Simulation summary

r2SCAN+rVV10 predicts that GaMe3 adsorbed on GaN(0001), with three Cl for every four top Ga atoms (coverage 0.95 per nm², intact) (remark: partly dissociated, with a bond stretched by over 18%; the slab has an unscreened polarization field; at best metastable, as a reacted form is lower in r2SCAN+rVV10; a bond of the surface opens) has a net Bader charge on the adsorbate of 0.32 e and a vacuum level shift on adsorption of -0.75 eV.
rev-vdW-DF2 predicts that Ru(CO)4 adsorbed on Al-terminated RuAl(100) precovered with 14.9 Al per nm² (1.07 nm² cell) (remark: the layer is metastable) has a net Bader charge on the adsorbate of -3.79 e, a work function change on adsorption of 0.34 eV and a highest harmonic wavenumber of the adsorbate of 2012 cm-1.
rev-vdW-DF2 predicts that the CHF₂ adsorbate on Rh(100) has a net Bader charge on the adsorbate of -0.24 e, a work function change on adsorption (one adsorbate per 1.16 nm²) of 0.03 eV and a highest harmonic wavenumber of the adsorbate of 2938 cm-1.
rev-vdW-DF2 gives N2 adsorbed on Ru(0001) precovered with 1.3 cod per nm² (1.59 nm² cell, cod: 1,5-cyclooctadiene) a net Bader charge on the adsorbate of -0.31 e, a work function change on adsorption of 0.10 eV and a highest harmonic wavenumber of the adsorbate of 2088 cm-1.
rev-vdW-DF2 gives Ni(iPr-amd)2 adsorbed on Ni/Si-terminated NiSi(111) precovered with 7.8 Ni per nm² (1.54 nm² cell, iPr-amd: N,N'-diisopropylacetamidinate) (remark: the surface itself rearranges; close to its periodic image, so may depend on the cell's size) a net Bader charge on the adsorbate of -1.01 e, a work function change on adsorption of -1.56 eV and a highest harmonic wavenumber of the adsorbate of 3118 cm-1.
rev-vdW-DF2 predicts that Co(cyclo[C(CHCH3)CHCHCHCH])(EtCp) adsorbed on Co/Si-terminated CoSi2(110) has a net Bader charge on the adsorbate of -1.40 e, a work function change on adsorption (one adsorbate per 1.62 nm²) of -1.09 eV and a highest harmonic wavenumber of the adsorbate of 3138 cm-1.
rev-vdW-DF2 gives WOCl₄ on Si-terminated tetragonal WSi₂(112) with 5.6 preadsorbed I atoms per nm² (lateral cell area: 1.24 nm²) (remark: the surface itself rearranges; the layer rearranges into a higher form than its reference, and a lower one may exist; the layer has a lower arrangement that the search missed; may include a further rebuilding of the surface) a net Bader charge on the adsorbate of -0.95 e, a work function change on adsorption of 0.25 eV and a highest harmonic wavenumber of the adsorbate of 777 cm-1.
rev-vdW-DF2 predicts that atomic I adsorbed on Si-terminated tetragonal MoSi2(112) precovered with 3.6 (Cp) per nm² (lateral cell area: 1.65 nm²) (remark: the search may have missed a lower arrangement of the layer) has a net Bader charge on the adsorbate of -0.41 e, a work function change on adsorption of 0.15 eV and a highest harmonic wavenumber of the adsorbate of 114 cm-1.
rev-vdW-DF2 gives H₂ adsorbed on the Mo(110) surface precovered with 6.2 × 10^14 I atoms/cm² (lateral cell area: 1.12 nm²) a net Bader charge on the adsorbate of -0.14 e, a work function change on adsorption of -0.05 eV and a highest harmonic wavenumber of the adsorbate of 2666 cm-1.
rev-vdW-DF2 gives adsorbed atomic H on Al-terminated Al₃Ti(110) precovered with 8.6 × 10¹⁴ Br atoms/cm² (lateral cell area: 1.4 nm²) (remark: the surface itself rearranges; the layer rearranges into a lower form than its reference; the layer has a lower arrangement that the search missed; may include a further rebuilding of the surface) a net Bader charge on the adsorbate of -0.76 e, a work function change on adsorption of 0.01 eV and a highest harmonic wavenumber of the adsorbate of 1489 cm-1.
r2SCAN+rVV10 gives atomic N adsorbed on β-Si3N4(10-10) with 4.5 NH2 and 4.5 NH per nm² (coverage 0.76 per nm²) (remark: at best metastable, as a reacted form is lower in r2SCAN+rVV10; a bond of the surface opens) a net Bader charge on the adsorbate of -1.02 e, a vacuum level shift on adsorption of 0.01 eV and a magnitude of the adsorbate's Hirshfeld spin moment of 0.50 μB.
rev-vdW-DF2 predicts that HCO on PF₃-precovered Ir(111) (2.9 PF₃/nm²) (lateral cell area: 1.03 nm²) has a net Bader charge on the adsorbate of -0.25 e, a work function change on adsorption of -0.18 eV and a highest harmonic wavenumber of the adsorbate of 2903 cm-1.